Simulation summary

Calculations on the gas-phase reaction Co(acac)3 + H2O → Co(OH)(acac)2 + Hacac (acac: acetylacetonato) with transition-state theory on ωB97M-V (remark: not checked against measurements; the saddle lies below the separated products; a ground state's spin is unsure; the products need a change of spin; the barrier from the reactants' complex may be much higher) yield a log10(k′/s⁻¹), with k′ the pseudo-first-order rate constant at 100 Pa co-reactant and 200 °C of -9.6, a log10(k′/s⁻¹), with k′ the pseudo-first-order rate constant at 100 Pa co-reactant and 300 °C of -7.4 and a log10(k′/s⁻¹), with k′ the pseudo-first-order rate constant at 100 Pa co-reactant and 400 °C of -5.9.
With transition-state theory on r²SCAN-D4//PBE0-D3(BJ), we obtain for the gas-phase reaction Rh(MeCp)(CO)2 + H2 → RhH(CO)2 + MeCpH (remark: not checked against measurements; the saddle lies below the separated products; oxidative addition wasn't searched) a log10(k′/s⁻¹), with k′ the pseudo-first-order rate constant at 100 Pa co-reactant and 200 °C of -10.5, a log10(k′/s⁻¹), with k′ the pseudo-first-order rate constant at 100 Pa co-reactant and 300 °C of -8.0 and a log10(k′/s⁻¹), with k′ the pseudo-first-order rate constant at 100 Pa co-reactant and 400 °C of -6.2.
Calculations on the gas-phase reaction Y(MeCp)3 + H2O → Y(MeCp)2(OH) + MeCpH with transition-state theory on ωB97M(2)//PBE0-D3(BJ) (remark: not checked against measurements; the saddle lies below the separated products; the barrier from the reactants' complex may be much higher) yield a log10(k′/s⁻¹), with k′ the pseudo-first-order rate constant at 100 Pa co-reactant and 200 °C of 1.2, a log10(k′/s⁻¹), with k′ the pseudo-first-order rate constant at 100 Pa co-reactant and 300 °C of 1.5 and a log10(k′/s⁻¹), with k′ the pseudo-first-order rate constant at 100 Pa co-reactant and 400 °C of 1.7.
Calculations on the gas-phase reaction Ti(NEtMe)4 + H2S → Ti(NEtMe)3(SH) + HNEtMe with transition-state theory on ωB97M(2)//PBE0-D3(BJ) (remark: not checked against measurements; a lower saddle may have been missed; the barrier from the reactants' complex may be much higher) yield a log10(k′/s⁻¹), with k′ the pseudo-first-order rate constant at 100 Pa co-reactant and 200 °C of 0.4, a log10(k′/s⁻¹), with k′ the pseudo-first-order rate constant at 100 Pa co-reactant and 300 °C of 0.6 and a log10(k′/s⁻¹), with k′ the pseudo-first-order rate constant at 100 Pa co-reactant and 400 °C of 0.8.
With transition-state theory on ωB97M(2)//PBE0-D3(BJ), we obtain for the gas-phase reaction VMe4 + H2O → VMe3(OH) + CH4 (remark: not checked against measurements; the barrier from the reactants' complex may be much higher) a log10(k′/s⁻¹), with k′ the pseudo-first-order rate constant at 100 Pa co-reactant and 200 °C of -0.8, a log10(k′/s⁻¹), with k′ the pseudo-first-order rate constant at 100 Pa co-reactant and 300 °C of -0.3 and a log10(k′/s⁻¹), with k′ the pseudo-first-order rate constant at 100 Pa co-reactant and 400 °C of 0.1.
With transition-state theory on ωB97M-V//PBE0-D3(BJ), we obtain for the gas-phase reaction LaMe3 + NH3 → LaMe2(NH2) + CH4 (remark: not checked against measurements; the reactants first form a complex; the barrier from the reactants' complex may be much higher) a log10(k′/s⁻¹), with k′ the pseudo-first-order rate constant at 100 Pa co-reactant and 200 °C of 7.0, a log10(k′/s⁻¹), with k′ the pseudo-first-order rate constant at 100 Pa co-reactant and 300 °C of 6.2 and a log10(k′/s⁻¹), with k′ the pseudo-first-order rate constant at 100 Pa co-reactant and 400 °C of 5.7.
Calculations on the gas-phase reaction Ti(C5Me5)(OMe)3 + H2 → TiH(OMe)3 + C5Me5H with transition-state theory on r²SCAN-D4//PBE0-D3(BJ) (remark: not checked against measurements) yield a log10(k′/s⁻¹), with k′ the pseudo-first-order rate constant at 100 Pa co-reactant and 200 °C of -19.8, a log10(k′/s⁻¹), with k′ the pseudo-first-order rate constant at 100 Pa co-reactant and 300 °C of -15.8 and a log10(k′/s⁻¹), with k′ the pseudo-first-order rate constant at 100 Pa co-reactant and 400 °C of -13.0.
With transition-state theory on r²SCAN-D4//PBE0-D3(BJ), we obtain for the gas-phase reaction Y(iPr-fmd)3 + NH3 → Y(NH2)(iPr-fmd)2 + HiPr-fmd (iPr-fmd: N,N'-diisopropylformamidinato) (remark: not checked against measurements; the saddle lies below the separated products; the barrier from the reactants' complex may be much higher) a log10(k′/s⁻¹), with k′ the pseudo-first-order rate constant at 100 Pa co-reactant and 200 °C of -1.3, a log10(k′/s⁻¹), with k′ the pseudo-first-order rate constant at 100 Pa co-reactant and 300 °C of 1.1 and a log10(k′/s⁻¹), with k′ the pseudo-first-order rate constant at 100 Pa co-reactant and 400 °C of 2.7.
Calculations on the gas-phase reaction Ga(iPr)3 + HF → Ga(iPr)2F + C3H8 with transition-state theory on ωB97M-V//PBE0-D3(BJ) (remark: not checked against measurements; the barrier from the reactants' complex may be much higher) yield a log10(k′/s⁻¹), with k′ the pseudo-first-order rate constant at 100 Pa co-reactant and 200 °C of 1.7, a log10(k′/s⁻¹), with k′ the pseudo-first-order rate constant at 100 Pa co-reactant and 300 °C of 1.9 and a log10(k′/s⁻¹), with k′ the pseudo-first-order rate constant at 100 Pa co-reactant and 400 °C of 2.1.
With transition-state theory on ωB97M-V//PBE0-D3(BJ), we obtain for the gas-phase reaction MgMe2 + NH3 → MgMe(NH2) + CH4 (remark: not checked against measurements; the barrier from the reactants' complex may be much higher) a log10(k′/s⁻¹), with k′ the pseudo-first-order rate constant at 100 Pa co-reactant and 200 °C of 1.3, a log10(k′/s⁻¹), with k′ the pseudo-first-order rate constant at 100 Pa co-reactant and 300 °C of 1.7 and a log10(k′/s⁻¹), with k′ the pseudo-first-order rate constant at 100 Pa co-reactant and 400 °C of 2.0.
With transition-state theory on ωB97M(2)//PBE0-D3(BJ), we obtain for the gas-phase reaction Rh(acac)3 + HF → RhF(acac)2 + Hacac (acac: acetylacetonato) (remark: not checked against measurements; the saddle lies below the separated products; the barrier from the reactants' complex may be much higher) a log10(k′/s⁻¹), with k′ the pseudo-first-order rate constant at 100 Pa co-reactant and 200 °C of -8.3, a log10(k′/s⁻¹), with k′ the pseudo-first-order rate constant at 100 Pa co-reactant and 300 °C of -6.3 and a log10(k′/s⁻¹), with k′ the pseudo-first-order rate constant at 100 Pa co-reactant and 400 °C of -4.8.
With transition-state theory on ωB97M(2)//PBE0-D3(BJ), we obtain for the gas-phase reaction HfCp2Me2 + H2O → HfCpMe2(OH) + CpH (remark: not checked against measurements; the barrier from the reactants' complex may be much higher) a log10(k′/s⁻¹), with k′ the pseudo-first-order rate constant at 100 Pa co-reactant and 200 °C of -8.7, a log10(k′/s⁻¹), with k′ the pseudo-first-order rate constant at 100 Pa co-reactant and 300 °C of -6.7 and a log10(k′/s⁻¹), with k′ the pseudo-first-order rate constant at 100 Pa co-reactant and 400 °C of -5.3.
Calculations on the gas-phase reaction VBr4 + H2O → VBr3(OH) + HBr with transition-state theory on r²SCAN-D4//PBE0-D3(BJ) (remark: not checked against measurements; the barrier from the reactants' complex may be much higher) yield a log10(k′/s⁻¹), with k′ the pseudo-first-order rate constant at 100 Pa co-reactant and 200 °C of -0.8, a log10(k′/s⁻¹), with k′ the pseudo-first-order rate constant at 100 Pa co-reactant and 300 °C of -0.1 and a log10(k′/s⁻¹), with k′ the pseudo-first-order rate constant at 100 Pa co-reactant and 400 °C of 0.5.
With transition-state theory on CCSD(T)//PBE0-D3(BJ), we obtain for the gas-phase reaction Zn(NMe2)2 + H2O → Zn(NMe2)(OH) + HNMe2 (remark: not checked against measurements; the saddle lies below the separated products; the reactants first form a complex; the barrier from the reactants' complex may be much higher) a log10(k′/s⁻¹), with k′ the pseudo-first-order rate constant at 100 Pa co-reactant and 200 °C of 5.7, a log10(k′/s⁻¹), with k′ the pseudo-first-order rate constant at 100 Pa co-reactant and 300 °C of 5.3 and a log10(k′/s⁻¹), with k′ the pseudo-first-order rate constant at 100 Pa co-reactant and 400 °C of 5.0.
With transition-state theory on r²SCAN-D4//ωB97M-V, we obtain for the gas-phase reaction SnCl2 + H2O → SnCl(OH) + HCl (remark: not checked against measurements; the saddle lies below the separated products; the barrier from the reactants' complex may be much higher) a log10(k′/s⁻¹), with k′ the pseudo-first-order rate constant at 100 Pa co-reactant and 200 °C of 0.9, a log10(k′/s⁻¹), with k′ the pseudo-first-order rate constant at 100 Pa co-reactant and 300 °C of 1.2 and a log10(k′/s⁻¹), with k′ the pseudo-first-order rate constant at 100 Pa co-reactant and 400 °C of 1.5.
Calculations on the gas-phase reaction HfCp(NMe2)3 + NH3 → HfCp(NH2)(NMe2)2 + HNMe2 with transition-state theory on CCSD(T)//PBE0-D3(BJ) (remark: not checked against measurements; the barrier from the reactants' complex may be much higher) yield a log10(k′/s⁻¹), with k′ the pseudo-first-order rate constant at 100 Pa co-reactant and 200 °C of -2.4, a log10(k′/s⁻¹), with k′ the pseudo-first-order rate constant at 100 Pa co-reactant and 300 °C of -1.7 and a log10(k′/s⁻¹), with k′ the pseudo-first-order rate constant at 100 Pa co-reactant and 400 °C of -1.1.
Calculations on the gas-phase reaction Ge(OEt)4 + HF → GeF(OEt)3 + EtOH with transition-state theory on ωB97M(2)//PBE0-D3(BJ) (remark: not checked against measurements; the barrier from the reactants' complex may be much higher) yield a log10(k′/s⁻¹), with k′ the pseudo-first-order rate constant at 100 Pa co-reactant and 200 °C of -0.3, a log10(k′/s⁻¹), with k′ the pseudo-first-order rate constant at 100 Pa co-reactant and 300 °C of 0.2 and a log10(k′/s⁻¹), with k′ the pseudo-first-order rate constant at 100 Pa co-reactant and 400 °C of 0.6.
Calculations on the gas-phase reaction Ge(hfac)2 + H2O → Ge(OH)(hfac) + Hhfac (hfac: hexafluoroacetylacetonato) with transition-state theory on ωB97M(2)//PBE0-D3(BJ) (remark: not checked against measurements; the saddle lies below the separated products; the reactants first form a complex; the barrier from the reactants' complex may be much higher) yield a log10(k′/s⁻¹), with k′ the pseudo-first-order rate constant at 100 Pa co-reactant and 200 °C of 1.5, a log10(k′/s⁻¹), with k′ the pseudo-first-order rate constant at 100 Pa co-reactant and 300 °C of 1.6 and a log10(k′/s⁻¹), with k′ the pseudo-first-order rate constant at 100 Pa co-reactant and 400 °C of 1.6.
Calculations on the gas-phase reaction Rh(MeCp)(chd) + H2 → RhH(chd) + MeCpH (chd: 1,3-cyclohexadiene) with transition-state theory on PBE0-D3(BJ) (remark: not checked against measurements; the saddle lies below the separated products; oxidative addition wasn't searched) yield a log10(k′/s⁻¹), with k′ the pseudo-first-order rate constant at 100 Pa co-reactant and 200 °C of -15.0, a log10(k′/s⁻¹), with k′ the pseudo-first-order rate constant at 100 Pa co-reactant and 300 °C of -10.5 and a log10(k′/s⁻¹), with k′ the pseudo-first-order rate constant at 100 Pa co-reactant and 400 °C of -8.1.
With transition-state theory on r²SCAN-D4//PBE0-D3(BJ), we obtain for the gas-phase reaction Nb(NEtMe)5 + NH3 → Nb(NH2)(NEtMe)4 + HNEtMe (remark: not checked against measurements; the barrier from the reactants' complex may be much higher) a log10(k′/s⁻¹), with k′ the pseudo-first-order rate constant at 100 Pa co-reactant and 200 °C of -1.5, a log10(k′/s⁻¹), with k′ the pseudo-first-order rate constant at 100 Pa co-reactant and 300 °C of -0.9 and a log10(k′/s⁻¹), with k′ the pseudo-first-order rate constant at 100 Pa co-reactant and 400 °C of -0.5.
Calculations on the gas-phase reaction TiI4 + H2O → TiI3(OH) + HI with transition-state theory on ωB97M-V//PBE0-D3(BJ) (remark: not checked against measurements; the barrier from the reactants' complex may be much higher) yield a log10(k′/s⁻¹), with k′ the pseudo-first-order rate constant at 100 Pa co-reactant and 200 °C of -1.1, a log10(k′/s⁻¹), with k′ the pseudo-first-order rate constant at 100 Pa co-reactant and 300 °C of -0.3 and a log10(k′/s⁻¹), with k′ the pseudo-first-order rate constant at 100 Pa co-reactant and 400 °C of 0.4.
Calculations on the gas-phase reaction MoF6 + NH3 → MoF5(NH2) + HF with transition-state theory on PBE0-D3(BJ) (remark: not checked against measurements; the barrier from the reactants' complex may be much higher) yield a log10(k′/s⁻¹), with k′ the pseudo-first-order rate constant at 100 Pa co-reactant and 200 °C of -4.8, a log10(k′/s⁻¹), with k′ the pseudo-first-order rate constant at 100 Pa co-reactant and 300 °C of -3.5 and a log10(k′/s⁻¹), with k′ the pseudo-first-order rate constant at 100 Pa co-reactant and 400 °C of -2.5.
With transition-state theory on r²SCAN-D4//PBE0-D3(BJ), we obtain for the gas-phase reaction Rh(Me-amd)(cod) + H2 → RhH(cod) + HMe-amd (Me-amd: N,N'-dimethylacetamidinato, cod: 1,5-cyclooctadiene) (remark: not checked against measurements; the saddle lies below the separated products; oxidative addition wasn't searched) a log10(k′/s⁻¹), with k′ the pseudo-first-order rate constant at 100 Pa co-reactant and 200 °C of -5.1, a log10(k′/s⁻¹), with k′ the pseudo-first-order rate constant at 100 Pa co-reactant and 300 °C of -2.3 and a log10(k′/s⁻¹), with k′ the pseudo-first-order rate constant at 100 Pa co-reactant and 400 °C of -1.4.
Calculations on the gas-phase reaction Sr(iPr-amd)2 + H2O → Sr(OH)(iPr-amd) + HiPr-amd (iPr-amd: N,N'-diisopropylacetamidinato) with transition-state theory on r²SCAN-D4//PBE0-D3(BJ) (remark: not checked against measurements; the saddle lies below the separated products; the reactants first form a complex; the barrier from the reactants' complex may be much higher; at the collision or kT/h limit) yield a log10(k′/s⁻¹), with k′ the pseudo-first-order rate constant at 100 Pa co-reactant and 400 °C of 6.9.